Formula; Symmetry; System; experiment; Functional; Remark; Result
AlZnSrSi₂; P3m1; -; -; SevenNet-l3i5 (machine-learned potential); -; "Hill shear modulus 20.48 GPa; Hill-averaged Young's modulus 54.55 GPa; elastic tensor component C11 95.69 GPa; elastic tensor component C12 37.11 GPa; elastic tensor component C13 34.36 GPa; elastic tensor component C33 85.09 GPa"
Si₃CGe₂; P3m1; (11-20) face, 5.4 Å thick; -; DFT-PBE; -; vacuum work function 4.71 eV
LiAgCl₂; R-3m; (10-10) face, 6.4 Å thick; -; DFT-PBEsol; -; E_vac − E_CBM 4.63 eV
ordered Sn₀.₅Ge₀.₅Te; Cm; (010) face, 4.3 Å thick; -; rev-vdW-DF2; -; E_vac − E_CBM 3.93 eV
Ir3Te4Se4; P-1; neutral Te-on-Ir antisite (site 1 of 3), 33-atom cell; -; rev-vdW-DF2; -; electronic DOS in a window of about ±0.4 eV centered on the Fermi energy 0.368 states/eV per atom
zinc blende indium antimonide; F-43m; (110) face, 4.6 Å thick; -; r²SCAN+rVV10; doubtful: it includes the strain energy of another functional's geometry; specific surface energy 0.47 J/m2
As₂Se₂S; -; freestanding sheet; -; DFT-PBE; -; E_vac − E_CBM 3.76 eV
Si₄Ge₃C; P-43m; -; -; PBE+D3(BJ); -; electronic DOS in a window of about ±0.4 eV centered on the Fermi energy 0.097 states/eV per atom
Ru; Fm-3m; (110) surface, 6.7 Å film; Ru (hcp, P63/mmc): work function 4.71 eV (298 K); DFT-PBEsol; -; vacuum work function 4.48 eV
IGZO (InGaZnO₄); R3m; -; -; PET-OMAD-S (machine-learned potential); -; cell volume per atom 11.7 Å^3/atom
ordered In₀.₅Ga₀.₅AlSe₃; R3; -; -; DFT-PBEsol; -; cell volume per atom 21.8 Å^3/atom
Ag₃Au; Pmmn; (001) face, 5.0 Å thick; -; DFT-PBEsol; -; "mean nearest-neighbor separation 2.784 Å; height difference between the highest and lowest nuclei in the film 3.402 Å; shortest interatomic distance d_min 2.774 Å"
HfSiO4; Pmn21; (100) surface, 8.9 Å film; -; revPBE; -; E_vac − E_CBM 2.13 eV
GeSi₅; I-4m2; (100) face, H-passivated thin film, t = 3.9 Å; -; DFT-r2SCAN; -; calculated smallest direct gap 2.364 eV
CuMn₄; R-3m; -; -; DFT-PBEsol; -; electronic DOS in a window of about ±0.2 eV centered on the Fermi energy 1.070 states/eV per atom
AlIn₂P₂As; P3m1; (11-20) face, 8.3 Å thick; -; PBE0@PBE; -; E_vac − E_VBM 6.08 eV